Computed values

| compound | symmetry | theory | Drude plasma frequency [eV] | root-mean-square Fermi velocity [×10⁵ m/s] | figure of merit ρ0λ [×10⁻¹⁶ Ω m²] | lowest free-carrier plasma energy [eV] | maximum plasma frequency [eV] | resistivity scaling figure of merit ρλ for the best axis [×10⁻¹⁶ Ω m²] |
|---|---|---|---|---|---|---|---|---|
| Zr₅C₄O | Immm | DFT (r2SCAN) | 4.47 | 7.16 | 18.2 | 2.94 | 5.58 | 12.6 |